First-principles data

Calculations on Nb(Ta) (next to 4 Co and 8 Ru) in Ta2Ru5Co (P4/mmm) (dopant: Nb, 12.5%) with DFT (PBEsol) yield an electronic density of states near the Fermi level (within about 0.4 eV) of 1.118 states/eV per atom. Calculations on hP12-WB2 (P63/mmc) with DFT (r2SCAN) yield an electronic density of states near the Fermi level (within about 0.4 eV) of 0.263 states/eV per atom. Calculations on a neutral Pd-on-Se antisite in PdBiSe (P213) (24-atom cell) with DFT (PBEsol) yield an electronic density of states near the Fermi level (within about 0.4 eV) of 0.422 states/eV per atom. Calculations on La2YGaN (P4/mmm) with AM05 yield an electronic density of states near the Fermi level (within about 0.4 eV) of 0.526 states/eV per atom. With r²SCAN+D3(BJ), we obtain for Ta2WTe4S2 (Cm) an electronic density of states near the Fermi level (within about 0.4 eV) of 0.266 states/eV per atom. Calculations on Ti2NbGe2 (P4/mbm) with r²SCAN+SOC yield an electronic density of states near the Fermi level (within about 0.4 eV) of 0.505 states/eV per atom. With DFT (PBEsol), we obtain for Sr2Au4Ge3Sb (C222) an electronic density of states near the Fermi level (within about 0.4 eV) of 0.373 states/eV per atom. With DFT (PBEsol), we obtain for Cu(Pd) in CaPdAgZn (R3m) (substituted fraction x = 1/8) an electronic density of states near the Fermi level (within about 0.4 eV) of 0.402 states/eV per atom. With DFT (PBEsol), we obtain for Si(Ge) (site 4 of 4) in Sn5Ge7 (P2) (substituted fraction x = 1/14) an electronic density of states near the Fermi level (within about 0.4 eV) of 0.093 states/eV per atom. With DFT (r2SCAN), we obtain for Se(Te) in PtTe (R-3m) (substituted fraction x = 1/26) an electronic density of states near the Fermi level (within about 0.4 eV) of 0.420 states/eV per atom. Calculations on neutral O(i) in MnO2 (Pnnm) (supercell size: 24 atoms) with BEEF-vdW yield an electronic density of states near the Fermi level (within about 0.4 eV) of 0.214 states/eV per atom, a net spin magnetization integrated over the cell of 0.030 μ_B and a maximum spin magnetic moment on a single atom of 2.522 μ_B. Calculations on Pb(Al) (next to 7 Al, 3 Ir and 1 Ti) in TiIr2Al8 (Immm) (dopant: Pb, 4.17%) with rVV10 (remark: doubtful: the average over energy may be far from the value at the Fermi level itself, and can even change the other way) yield an electronic density of states near the Fermi level (within about 0.4 eV) of 0.299 states/eV per atom.